Compound & Space group & System & Theory & Remark & Result \\
\hline
Mn$_2$FeAl$_3$ & P4/mmm & -1% biaxial strain in the (001) plane & r2SCAN & - & density of states within about 0.4 eV of the Fermi level 0.622 states/eV per atom; spin polarisation near the Fermi level -10.89 %; largest spin moment on one atom 2.369 μB \\
Zn$_3$CdSi$_4$As$_6$Sb$_2$ & P1 & - & HSE06 & - & calculated band gap 1.35 eV \\
CsKSF6 & P312 & - & HSE06 & - & calculated band gap 5.35 eV \\
TiMnFePt & F$\bar{4}$3m & - & rVV10 & - & bulk modulus 173 GPa \\
TiMo$_2$S$_3$Se$_3$ & Cm & - & r2SCAN+D3(BJ) & - & calculated band gap 0.23 eV \\
Cs$_2$HfClBr$_5$ & I4mm & - & vdW-DF3-opt1 & doubtful & electron effective mass 1.50 electron masses \\
In3AlP3As & Cm & +2.4% biaxial strain in the (010) plane, other dimensions held & CHGNet 0.3.0+D3(BJ) (machine-learned potential) & - & energy relative to the unstrained cell 9.789 meV/atom; mean in-plane stress, positive in tension 2.478 GPa \\
ordered Mo$_{0.5}$W$_{0.5}$Pt$_2$ & C2/m & -1.6% biaxial strain in the (100) plane & PBEsol & - & volume 14.6 Å³ per atom \\
HgInGa4S8 & P-42m & - & HSE06 & doubtful: it includes the strain energy of another functional's geometry & formation energy -0.60 eV per atom \\
Ba2OHI & P-1 & P-1 order with 57% unlike pairs & PBEsol+D3(BJ) & doubtful: it includes the strain energy of another functional's geometry & energy relative to the C2/m order 8.350 meV/atom \\
BiZnPTe & R$\bar{3}$m & -1% biaxial strain in the (0001) plane & HSE06+D3 & - & calculated smallest direct gap 1.073 eV \\
NaLi2Rh3S6 & R-3 & +1.6% uniaxial strain along [0001] & vdW-DF-cx & doubtful & electron effective mass 0.39 electron masses \\
Mg$_3$Y$_3$PtCu$_2$ & P$\bar{6}$2m & - & WC & - & density of states within about 0.2 eV of the Fermi level 1.013 states/eV per atom \\
TiCo & Pm$\bar{3}$m & -3.6% uniaxial strain along [111] & BEEF-vdW & doubtful & magnetic moment 0.44 μB per atom \\
VMoP$_2$ & P6$_3$/mmc & on the lattice of MnMoP2 & PBEsol+DMFT & - & largest lasting moment of a d shell in the paramagnet 0.328 μB; largest instantaneous moment of a d shell 1.893 μB; mass enhancement of the quasiparticles 1.283 \\
MgZn$_2$Se$_3$ & I$\bar{4}$m2 & - & PBEsol & - & bulk modulus 59 GPa \\
Bi$_6$Se$_5$ & C2/m & - & GAM & - & volume 33.1 Å³ per atom \\
C$_{23}$H$_{11}$F$_5$Te$_2$S$_2$ & P$\bar{1}$ & - & rVV10 & - & electron effective mass 2.36 electron masses \\
Lu$_4$AsTe$_3$ & Cmmm & at 1 GPa & PET-OMAD-S (machine-learned potential) & - & volume 25.7 Å³ per atom \\
Sr$_2$Au$_2$InGa$_5$ & C2 & - & HSE06 & - & volume 22.1 Å³ per atom \\
Ta2W4C3N3 & P3m1 & - & r2SCAN & - & density 15.38 g/cm³; mean distance to the nearest neighbour 2.180 Å; lattice constant a 2.923 Å; lattice constant c 17.15 Å; mean distance from the Ta site to its 6 nearest neighbours 2.269 Å \\
Ba2NiAg3Si2 & P3m1 & at 4 GPa & r2SCAN & - & volume 22.4 Å³ per atom \\
Sc3Zr3MnSb2 & P-62m & - & PBEsol & - & volume 21.1 Å³ per atom \\
Sr$_2$CuMn$_3$P$_4$ & P$\bar{4}$m2 & - & SOGGA11 & - & density of states within about 0.2 eV of the Fermi level 0.864 states/eV per atom; spin polarisation near the Fermi level -66.29 %; largest spin moment on one atom 3.838 μB \\